Calculations on an O atom (bonded to H and C, and to Mg of the surface; donating an H bond to O) of intact adsorbed iPrOH on bare MgO(100) (coverage 0.71 per nm²) with r2SCAN ΔSCF on r2SCAN+rVV10 geometries (remark: not checked against measurements) yield a core-electron binding-energy shift of O 1s relative to O bonded to H and C in isopropanol vapour of -1.37 eV, an initial-state part of the O 1s shift (relative to O bonded to H and C in gaseous iPrOH) of 0.14 eV and a final-state (screening) part of the O 1s shift (relative to O bonded to H and C in gaseous iPrOH) of -1.51 eV.